DFT results

Q: What does PBEsol give for a free-standing 1.91 nm diameter [110] nanowire of CoAl in Pm-3m (102 atoms per repeat, as Al51Co51, 300 K, current along the wire) (remark: not checked against measurements; the k-mesh may miscount a channel)?
A: The ballistic conductance is 12.1 G₀, the ballistic conductance per cross-sectional area is 0.327 ×10¹⁵ S/m², the ratio to the bulk's ballistic conductance per area is 0.749, the ratio to the bulk's conductivity (at the same constant relaxation time) is 0.297 and the share of the ballistic conductance in the majority spin channel is 50 %.

Task: estimate the r2SCAN result for a free-standing 2.04 nm diameter [100] nanowire of Ta in No. 229 (temperature 300 K, axial current flow, 60 atoms in the 1D unit cell) (remark: not checked against measurements).
Answer: ballistic conductance (Fermi level shifted by -0.2 eV) 55.7 G₀, ballistic conductance (Fermi level shifted by -0.1 eV) 54.0 G₀, ballistic conductance (Fermi level shifted by +0.1 eV) 50.9 G₀ and ballistic conductance (Fermi level shifted by +0.2 eV) 51.5 G₀

Task: estimate the PBEsol on rescaled r2SCAN geometries result for a free-standing 1.27 nm diameter [001] nanowire of AlTi in No. 123 (Miller indices referred to the four-atom cell, 32 atoms per repeat, Al$_{16}$Ti$_{16}$, at 300 K, current parallel to the wire axis) (remark: not checked against measurements).
Answer: ballistic conductance 8.16 G₀, ballistic conductance per cross-sectional area 0.505 ×10¹⁵ S/m², ratio to the bulk's ballistic conductance per area 0.682, ratio to the bulk's conductivity (at the same constant relaxation time) 0.373 and share of the ballistic conductance in the majority spin channel 56 %

Q: What does r2SCAN on rescaled PBEsol geometries give for a free-standing 0.47 nm diameter [111] nanowire of Ni in No. 225 (temperature 300 K, axial current flow, 10 atoms in the 1D unit cell) (remark: not checked against measurements; a lower magnetic state may have been missed; very sensitive to the Fermi level)?
A: The ballistic conductance (Fermi level shifted by -0.2 eV) is 2.43 G₀, the ballistic conductance (Fermi level shifted by -0.1 eV) is 1.88 G₀, the ballistic conductance (Fermi level shifted by +0.1 eV) is 3.47 G₀ and the ballistic conductance (Fermi level shifted by +0.2 eV) is 4.18 G₀.

Q: What does PBEsol on rescaled r2SCAN geometries give for a free-standing 1.02 nm diameter [010] nanowire of SiTi in No. 62 (20-atom Ti$_{10}$Si$_{10}$ repeat unit, axial transport at 300 K) (remark: not checked against measurements)?
A: The ballistic conductance (Fermi level shifted by -0.2 eV) is 4.63 G₀, the ballistic conductance (Fermi level shifted by -0.1 eV) is 4.50 G₀, the ballistic conductance (Fermi level shifted by +0.1 eV) is 3.63 G₀ and the ballistic conductance (Fermi level shifted by +0.2 eV) is 3.98 G₀.

Task: estimate the PBEsol on rescaled r2SCAN geometries result for a free-standing 0.61 nm diameter [0001] nanowire of VSi2 in P6222 (15 atoms per repeat, as V5Si10, 300 K, current along the wire) (remark: not checked against measurements; partly reconstructed from the ideal cut; functionals differ widely on its moments; its moments gain little, and may vanish with more k-points).
Answer: ballistic conductance 1.51 G₀, ballistic conductance per cross-sectional area 0.396 ×10¹⁵ S/m², ratio to the bulk's ballistic conductance per area 0.906, ratio to the bulk's conductivity (at the same constant relaxation time) 0.529 and share of the ballistic conductance in the majority spin channel 46 %

Task: estimate the PBEsol on rescaled r2SCAN geometries result for a free-standing 0.63 nm diameter [110] nanowire of Al$_3$Ru$_2$ in No. 139 (10-atom Al$_6$Ru$_4$ repeat unit, axial transport at 300 K) (remark: not checked against measurements).
Answer: ballistic conductance (Fermi level shifted by -0.2 eV) 4.86 G₀, ballistic conductance (Fermi level shifted by -0.1 eV) 4.70 G₀, ballistic conductance (Fermi level shifted by +0.1 eV) 4.69 G₀ and ballistic conductance (Fermi level shifted by +0.2 eV) 4.78 G₀

Q: What does RPBE on rescaled r2SCAN geometries give for a free-standing 0.82 nm diameter [001] nanowire of HfSi$_2$ in No. 63 (12-atom Hf$_4$Si$_8$ repeat unit, axial transport at 300 K) (remark: not checked against measurements; functionals differ widely on its moments; another spin state competes)?
A: The ballistic conductance is 3.07 G₀, the ballistic conductance per cross-sectional area is 0.437 ×10¹⁵ S/m², the ratio to the bulk's ballistic conductance per area is 1.02, the ratio to the bulk's conductivity (at the same constant relaxation time) is 0.545 and the share of the ballistic conductance in the majority spin channel is 66 %.

Task: estimate the r2SCAN result for a free-standing 0.82 nm diameter [0001] nanowire of Pd2Al3 in P-3m1 (17 atoms per repeat, as Al10Pd7, 300 K, current along the wire) (remark: not checked against measurements).
Answer: ballistic conductance 4.03 G₀, ballistic conductance per cross-sectional area 0.597 ×10¹⁵ S/m², ratio to the bulk's ballistic conductance per area 1.37 and ratio to the bulk's conductivity (at the same constant relaxation time) 0.999

Q: What does r2SCAN give for a free-standing 0.45 nm diameter [111] nanowire of AlNb$_3$ in No. 223 (8-atom Al$_2$Nb$_6$ repeat unit, axial transport at 300 K) (remark: not checked against measurements; partly reconstructed from the ideal cut; magnetic here, unlike the bulk, perhaps spuriously; functionals differ widely on its moments; another spin state competes; another spin state is nearly tied, and may conduct very differently)?
A: The ballistic conductance (Fermi level shifted by -0.2 eV) is 0.670 G₀, the ballistic conductance (Fermi level shifted by -0.1 eV) is 0.248 G₀, the ballistic conductance (Fermi level shifted by +0.1 eV) is 0.251 G₀ and the ballistic conductance (Fermi level shifted by +0.2 eV) is 0.531 G₀.

Task: estimate the PBEsol on rescaled r2SCAN geometries result for a free-standing 0.95 nm diameter [110] nanowire of Al$_2$Sc in No. 227 (21-atom Al$_{14}$Sc$_7$ repeat unit, axial transport at 300 K) (remark: not checked against measurements; the density wasn't fully converged).
Answer: ballistic conductance 3.25 G₀, ballistic conductance per cross-sectional area 0.359 ×10¹⁵ S/m², ratio to the bulk's ballistic conductance per area 0.659, ratio to the bulk's conductivity (at the same constant relaxation time) 0.251 and share of the ballistic conductance in the majority spin channel 52 %

Q: What does RPBE on rescaled r2SCAN geometries give for a free-standing 2.15 nm diameter [111] nanowire of Al$_3$Sc in No. 221 (151-atom Al$_{113}$Sc$_{38}$ repeat unit, axial transport at 300 K) (remark: not checked against measurements; the k-mesh may miscount a channel)?
A: The ballistic conductance is 8.76 G₀, the ballistic conductance per cross-sectional area is 0.182 ×10¹⁵ S/m², the ratio to the bulk's ballistic conductance per area is 0.340 and the ratio to the bulk's conductivity (at the same constant relaxation time) is 0.0811.

Q: What does PBEsol on rescaled r2SCAN geometries give for a free-standing 0.65 nm diameter [111] nanowire of NTa in No. 225 (24-atom Ta$_{12}$N$_{12}$ repeat unit, axial transport at 300 K) (remark: not checked against measurements; partly reconstructed from the ideal cut; functionals differ widely on its moments; gapped, so only thermal carriers conduct and the value is very unsure)?
A: The ballistic conductance is 0.0411 G₀, the ballistic conductance per cross-sectional area is 0.0096 ×10¹⁵ S/m², the ratio to the bulk's ballistic conductance per area is 0.0056 and the ratio to the bulk's conductivity (at the same constant relaxation time) is 0.0005.

Task: estimate the PBEsol on rescaled r2SCAN geometries result for a free-standing 0.56 nm diameter [110] nanowire of Al$_3$Zr in No. 139 (Strukturbericht D0₂₃, 8 atoms per translational repeat, stoichiometry Al$_6$Zr$_2$, at 300 K, longitudinal current) (remark: not checked against measurements; partly reconstructed from the ideal cut).
Answer: ballistic conductance 2.62 G₀, ballistic conductance per cross-sectional area 0.839 ×10¹⁵ S/m², ratio to the bulk's ballistic conductance per area 1.93, ratio to the bulk's conductivity (at the same constant relaxation time) 1.94 and share of the ballistic conductance in the majority spin channel 57 %

Q: What does RPBE on rescaled r2SCAN geometries give for a free-standing 0.47 nm diameter [2-1-10] nanowire of NTa$_2$ in No. 164 (4-atom Ta$_2$N$_2$ repeat unit, axial transport at 300 K) (remark: not checked against measurements)?
A: The ballistic conductance (Fermi level shifted by -0.2 eV) is 2.01 G₀, the ballistic conductance (Fermi level shifted by -0.1 eV) is 1.87 G₀, the ballistic conductance (Fermi level shifted by +0.1 eV) is 0.945 G₀ and the ballistic conductance (Fermi level shifted by +0.2 eV) is 1.20 G₀.

Q: What does PBEsol + non-self-consistent spin-orbit coupling on rescaled r2SCAN geometries give for a free-standing 0.43 nm diameter [2-1-10] nanowire of Al$_3$Ir in No. 194 (4-atom Al$_3$Ir repeat unit, axial transport at 300 K) (remark: not checked against measurements; run without spin, though it may be magnetic)?
A: The ballistic conductance (Fermi level shifted by -0.2 eV) is 1.48 G₀, the ballistic conductance (Fermi level shifted by -0.1 eV) is 1.13 G₀, the ballistic conductance (Fermi level shifted by +0.1 eV) is 2.00 G₀ and the ballistic conductance (Fermi level shifted by +0.2 eV) is 1.97 G₀.